CaSnN2 (Pna21) was studied in r²SCAN, where its ρ equals 4.70 g/cm^3, its energy relative to the most stable decomposition products equals 25 meV per atom and its cohesive energy equals 4.31 eV/atom.
Within HSE06, sulvanite-type Cu₃VTe₄ (P-43m, cubic) is found to have a HSE06 lattice thermal conductivity in the a direction at room temperature from the phonon BTE of 5.28 W m⁻¹ K⁻¹, a bb component of the lattice thermal conductivity tensor at room temperature (BTE with HSE06 force constants) of 5.28 W m⁻¹ K⁻¹, a κ_L,c (300 K, BTE, HSE06) of 5.28 W m⁻¹ K⁻¹, a thermal-conductivity-weighted median phonon mean free path at room temperature from HSE06 BTE calculations of 78.5 nm, an average isotopically pure lattice thermal conductivity at room temperature (BTE, HSE06) of 5.38 W m⁻¹ K⁻¹ and a 4-phonon scattering normalised by total scattering for heat-transporting modes at room temperature (phonon Boltzmann equation, HSE06 hybrid DFT) of 15.6 %.
Within r²SCAN+rVV10, KAu₃Ga₄ (P4/mmm, tetragonal) is found to have a ρ of 9.07 g/cm^3, an energy relative to the most stable decomposition products of 49 meV per atom, a cohesive energy of 3.31 eV/atom and a N(E_F) of 0.35 per eV per atom.
Within r²SCAN, SrInIO₆ (P-31c, trigonal) is found to have a κ_ph,a (300 K, r2SCAN BTE) of 6.06 W m⁻¹ K⁻¹, a b-axis lattice thermal conductivity at room temperature from the Boltzmann transport equation with r2SCAN of 6.06 W m⁻¹ K⁻¹, a lattice thermal conductivity along [001] at room temperature obtained by solving the BTE with r2SCAN force constants of 3.26 W m⁻¹ K⁻¹, a Λ_50 at room temperature (phonon BTE, r2SCAN) of 38.8 nm, a directionally averaged lattice thermal conductivity κ_l at room temperature for a monoisotopic composition (Peierls–Boltzmann equation, r2SCAN) of 5.14 W m⁻¹ K⁻¹ and a Γ_4ph/Γ_total of heat-carrying phonons at room temperature (r2SCAN, BTE) of 5.6 %.